First-principles data

(2×1) Si(100) with one iodine atom chemisorbed on each atom of the surface dimers, etch step (*Si)2(*SiI)SiI + HI(g) → (*Si)(*SiI)SiI2 + *SiH (HI breaking the Si-Si back bond), periodic slab with a lateral area of 1.18 nm² by r2SCAN+rVV10 (remark: not checked against measurements; includes the strain of a crowded layer) → adsorption energy of the pre-reaction complex (negative if exothermic) -0.23 eV, energy of the product state with respect to the non-interacting reactants 1.43 eV
α-cristobalite SiO$_2$(101) surface with a single-silanol density of 4.9 nm⁻², reaction O-SiH2(NHtBu)* + NH3 → O-SiH2(NH2)* + tBuNH2 (co-reactant's ligand exchange; following O-H* + SiH2(NHtBu)2 → O-SiH2(NHtBu)* + tBuNH2; the grafted Si is bonded to one O of the surface), 1.63 nm² slab cell by ωB97M-V//r2SCAN+rVV10 with a CCSD(T) cluster correction (remark: not checked against measurements) → precursor-state adsorption energy before reaction (negative = bound) -0.61 eV, E(separated products) − E(separated reactants) 0.44 eV